{"formula": "a-Al₂O₃ with an OH site density of 7.2 sites/nm²", "case": "MoCl5 adsorbed on a full inhibitor layer of trichloro(propyl)silane (bound by Si(nPr)Cl3 + H* → SiC3H7Cl2* + HCl; 2.7 per nm²), in-plane cell area 1.11 nm²", "xc": "transition-state theory on HSE06-D3(BJ)//r2SCAN+rVV10", "remark": "not checked against measurements; one patch of a glass that a learned potential made; the slab has a lower form; with estimated vibrations", "Arrhenius activation energy of molecular desorption (400 °C) [eV]": 0.90, "log10 of the rate constant of molecular desorption in s⁻¹ (250 °C)": 7.8, "log10 of the rate constant of molecular desorption in s⁻¹ (400 °C)": 9.8, "log10 of the rate constant of molecular desorption in s⁻¹ (550 °C)": 11.0}
{"formula": "the gas-phase dissociative ionization e⁻ + ZnCl2(NCMe) → ZnCl2⁺ + MeCN + 2 e⁻", "case": "NCMe: acetonitrile", "xc": "r2SCAN-D4//ωB97X-D3(BJ)", "remark": "not checked against measurements", "thermochemical threshold energy at 0 K [eV]": 11.90}
{"formula": "gas-phase reaction Al(CH2CHCH2)I2 → AlI + CH2CHCH2I", "xc": "PBE0-D3(BJ)", "remark": "the same calculation in ωB97M-V missed its lab check on main-group barriers; the saddle lies below the separated products; a bond opens before this saddle, over an unknown barrier", "activation enthalpy at 298 K (one step) [kJ/mol]": 227.2, "activation entropy at 298 K and 1 bar (one step) [J/(mol K)]": -10}
{"formula": "bare W(110) surface", "case": "N atom (in C2H6N; bonded to 2 C, and to 2 W of the surface) of reacted Ta(NMe2)5 (split into C8H24N4Ta (on W) and C2H6N (on W)), coverage 0.88 × 10¹⁴ cm⁻²", "xc": "r2SCAN+rVV10", "remark": "other products may be lower", "bond length N-C [Å]": 1.47, "shortest bond length N-W (to the surface) [Å]": 2.24, "longest bond length N-W (to the surface) [Å]": 2.28, "height above the adsorbate-free surface's top heavy atom [Å]": 1.7}
{"formula": "a polycrystalline CsCl-type NiAl interconnect line with no liner", "case": "trench twice as deep as wide, 295 K, diffuse walls, grains as long as the conductor is wide", "xc": "r2SCAN + a Boltzmann-Landauer line model", "remark": "not checked against measurements; some of the line model's inputs missed their lab checks", "resistivity from phonon scattering [μΩ cm]": 5.29, "resistivity added by wall scattering (10 nm wide trench) [μΩ cm]": 6.16, "resistivity added by wall scattering (20 nm wide trench) [μΩ cm]": 3.16}
{"formula": "CuAl2", "sg": "I4/mcm", "case": "B trapped at a vacancy of Al", "xc": "r2SCAN+rVV10 on rescaled r2SCAN geometries", "remark": "not checked against measurements", "log10 of the vacancies per host atom needed to trap half of the B (100 °C)": -8.5, "log10 of the vacancies per host atom needed to trap half of the B (400 °C)": -4.8, "log10 of the vacancies per host atom needed to trap half of the B (800 °C)": -3.1}
{"formula": "low-density non-crystalline InGaZnO₄ (mass density 5.24 g/cm³)", "case": "Ga atom (neighbours O at 1.91, 1.92, 1.95 and 2.12 Å; H at 1.57 Å; nearest metal Zn at 2.89 Å; 1.57 Å from the defect) at an O vacancy holding one H (charge -1; as H on metal; the missing O was bonded to 2 Ga and 1 Zn; nearest metals Zn at 1.5 Å, Ga at 1.7 Å, Ga at 2.1 Å, In at 3.3 Å and In at 3.8 Å)", "xc": "r2SCAN", "remark": "such values missed their lab check; a learned potential made the glass; metals trap two of the electrons, and in HSE06 such forms are almost never as stable as charge +1", "quadrupole coupling C_Q of ⁷¹Ga [MHz]": -17.3, "field-gradient asymmetry η": 0.59}
{"formula": "dissociation of adsorbed SiCl₂OH into SiClOH* and Cl* on Si-terminated t-MoSi₂(112) (tetragonal)", "xc": "harmonic transition-state theory on optB88-vdW//rev-vdW-DF2", "remark": "the same calculation in rev-vdW-DF2 missed its lab check on barriers; the saddle has no imaginary mode on a rigid slab", "log10 of the forward rate constant in s⁻¹ (200 °C)": 11.1, "log10 of the forward rate constant in s⁻¹ (300 °C)": 11.5, "log10 of the forward rate constant in s⁻¹ (400 °C)": 11.7, "log10 of the backward rate constant in s⁻¹ (300 °C, per site at unit coverages)": 8.4}